r²SCAN+rVV10 predicts that a surface O atom (bonded to H and 2 Al, and to Hf of the adsorbate; donating an H bond to O; 1.4 Å below the adsorbate-free surface's top heavy atom) beside intact adsorbed Hf(OEt)4 on a-Al2O3 with OH coverage of 7.2 nm⁻² (0.45 nm⁻² coverage) (remark: one small patch, and a learned potential made the glass; the surface is metastable, as it has a lower form; a bond of the surface opens) has a d(O–H) of 0.99 angstrom, a shortest O–Al bond length of 1.84 angstrom, a d_max(O–Al) of 1.95 angstrom, an O–Hf bond length to the adsorbate of 2.42 angstrom and a H···O distance as donor D in D–H···O of 1.83 angstrom.